Computed values

* 4H-silicon carbide in P6₃mc, Sc atom occupying a C lattice site, 4H polytype, hexagonal (h) C site, charge +1, Sc relaxed off the site, like an interstitial beside a vacancy, no free-carrier scattering, averaged over directions: r2SCAN + T-matrix and Boltzmann transport (remark: this method missed its lab check on dopants that give free carriers; the defect's scattering is probably a little low) defect concentration for a 10% reduction in lattice thermal conductivity at 300 K 3.2e+18 cm^-3, defect concentration for a 50% reduction in lattice thermal conductivity at 300 K 5.4e+19 cm^-3
* cubic diamond (carbon), H in an interstitial position, charge -1, no free-carrier scattering: HSE06 (partly with r2SCAN force constants) + T-matrix and Boltzmann transport (remark: the same calculation in r2SCAN missed its lab check on dopants that give free carriers; from a small supercell, whose images affect the defect strongly) defect concentration for a 10% reduction in lattice thermal conductivity at 300 K 4.9e+18 cm^-3, defect concentration for a 50% reduction in lattice thermal conductivity at 300 K 7.7e+19 cm^-3
* zinc-blende GaAs in F-43m, N on As's site, neutral: HSE06 (partly with r2SCAN force constants) + T-matrix and Boltzmann transport (remark: the same calculation in r2SCAN missed its lab check) defect concentration for a 10% reduction in lattice thermal conductivity at 300 K 2.4e+19 cm^-3, defect concentration for a 50% reduction in lattice thermal conductivity at 300 K 4.5e+20 cm^-3
* hexagonal gallium nitride, Hf atom occupying a Ga lattice site, charge +1, no free-carrier scattering, averaged over directions: HSE06 (partly with r2SCAN force constants) + T-matrix and Boltzmann transport (remark: the same calculation in r2SCAN missed its lab check on dopants that give free carriers; the defect's scattering is probably a little low; from a small supercell, whose images affect the defect strongly) defect concentration for a 10% reduction in lattice thermal conductivity at 300 K 4.8e+18 cm^-3, defect concentration for a 50% reduction in lattice thermal conductivity at 300 K 7.5e+19 cm^-3
* ZnInGaO₄ (indium gallium zinc oxide) in R3m, Er atom occupying a Ga lattice site, ordered model, neutral, averaged over directions: r2SCAN + T-matrix and Boltzmann transport (remark: this method missed its lab check; the real, disordered material conducts heat much less well) defect concentration for a 10% reduction in lattice thermal conductivity at 300 K 4e+19 cm^-3
* wurtzite AlN in P63mc, B on N's site, charge -2, no free-carrier scattering, averaged over directions: PBEsol (partly with r2SCAN force constants) + T-matrix and Boltzmann transport (remark: the same calculation in r2SCAN missed its lab check on dopants that give free carriers; the defect's scattering is probably a little low; the change in the bonds probably reaches beyond the atoms calculated) defect concentration for a 10% reduction in lattice thermal conductivity at 300 K 8e+18 cm^-3, defect concentration for a 50% reduction in lattice thermal conductivity at 300 K 1.1e+20 cm^-3
* α-alumina in R3̄c, Er atom occupying an Al lattice site, neutral, averaged over directions: PBEsol (partly with r2SCAN force constants) + T-matrix and Boltzmann transport (remark: the same calculation in r2SCAN missed its lab check; may not be converged in the phonon mesh) defect concentration for a 10% reduction in lattice thermal conductivity at 300 K 1.4e+19 cm^-3, defect concentration for a 50% reduction in lattice thermal conductivity at 300 K 2.7e+20 cm^-3
* rock salt magnesium oxide, Cl atom occupying an O lattice site, charge +1, no free-carrier scattering: PBEsol (partly with r2SCAN force constants) + T-matrix and Boltzmann transport (remark: the same calculation in r2SCAN missed its lab check on dopants that give free carriers; the defect's scattering is probably a little low) defect concentration for a 10% reduction in lattice thermal conductivity at 300 K 3.6e+19 cm^-3, defect concentration for a 50% reduction in lattice thermal conductivity at 300 K 7.5e+20 cm^-3